| compound | space group | case | functional | calculated electronic band gap [eV] |
|---|---|---|---|---|
| TaCoNi2 intermetallic | - | (100)-oriented film, thickness ~7 Å, Fe replacing the outermost Co atoms | HSE06 | 0.00 |
| BaSrCuSb (barium strontium copper antimonide) | F-43m | - | r2SCAN | 0.50 |
| CaCoSb2 (calcium cobalt antimonide) | P4/nmm | - | r2SCAN | 0.00 |
| HfTi4MoN6 (hafnium titanium molybdenum nitride) | C2/m | (100) slab, thickness t = 9.1 Å | HSE06 | 0.00 |
| MoPt3 intermetallic | P6_3/mmc | - | revTPSS | 0.00 |
| SnPbCdZnRb4 | Cm | - | PBE0 | 1.22 |
| MnFeGe | Pmmn | (010) surface, 7.5 Å film | HSE06 | 0.00 |
| HgGeSe(110) surface | Pmn2_1 | thickness t = 9.9 Å | r2SCAN | 0.52 |